First-principles data

[rVV10] O (Cmcm), 1.5 GPa: theoretical Eg^dir = 0.840 eV
[PBEsol] CsKLuInCl6 (R3): arithmetic mean of the Voigt and Reuss shear moduli = 4.56 GPa, Hill-averaged Young's modulus = 12.56 GPa, stiffness matrix element C11 = 29.55 GPa, stiffness matrix element C12 = 18.29 GPa, stiffness matrix element C13 = 12.32 GPa
[BEEF-vdW] Cd1 Hg1 S1 Te1 (Pm): highest phonon frequency at q = 0 for the cell used in the calculation = 234.9 cm-1
[r2SCAN] Cs1 F6 Os1 (R-3), -3% [1-100] uniaxial strain: net magnetic moment μ = 0.38 μB per atom
[PBEsol] Al1 H6 Mn1 (R-3): polycrystalline transverse sound velocity = 2.663 km/s, Debye temperature from elastic constants = 462.4 K
[r2SCANh] As2 Ba3 N8 O6 P4 (P-1), -1.2% [001] uniaxial strain: theoretical E_gap = 5.25 eV
[r2SCAN] Al1 B2 N3 (Cmc21), +1% (001) biaxial strain: lowest optical-branch frequency at the BZ center (negative for an imaginary mode) = 222.8 cm-1, average lattice thermal conductivity at 300 K = 98.02 W/mK, average lattice thermal conductivity of the isotopically pure crystal at 300 K = 102.5 W/mK
[SCAN+rVV10] InGa2Sb3 (I-4m2), at 3 GPa: atomic volume = 28.8 Å³ per atom
[r2SCAN] Fe1 Nb5 (P4/mmm): length of lattice vector a = 3.243 Å, c lattice constant = 9.680 Å, theoretical density = 8.491 g/cc, mean nearest-neighbour (NN) spacing = 2.783 Å, shortest Fe–neighbor distance in the first coordination shell = 2.737 Å, longest Fe–X distance (X = first-shell neighbor) = 2.737 Å
[LDA] Al3 As2 Ga1 P1 Sb1 (Pm): highest phonon frequency at q = 0 for the cell used in the calculation = 411.3 cm-1
[r2SCAN] Cr1 F6 Sb1 (R-3), shear strain of +3% between the [1-100] and [0001] directions (remark: doubtful: it relaxed to a cell whose proportions differ from the given one's by over 8%): lowest optical-branch frequency at the BZ center (negative for an imaginary mode) = 110.9 cm-1
[r2SCAN+D4] As2 Ca1 N4 (Cc): effective mass of electrons = 0.39 mₑ
[r2SCAN] Hf2 N3 V2 (I4/mmm): atomic volume = 11.4 Å³ per atom
[optPBE-vdW] MgI2 (R-3m): ΔEf = -1.41 eV/atom [measured: MgI2 (P-3m1): formation enthalpy -86 kcal/mol (298 K)]
[PBEsol] ZrTe (P-6m2), +2.4% biaxial strain in the (10-10) plane, other dimensions held: lowest optical-branch frequency at the BZ center (negative for an imaginary mode) = 184.8 cm-1
[LDA] Cu3 Na1 Se2 (P-3m1) (remark: doubtful: it relaxed to a cell whose proportions differ from the given one's by over 8%; without LO-TO splitting): highest Γ-point phonon frequency = 376 cm-1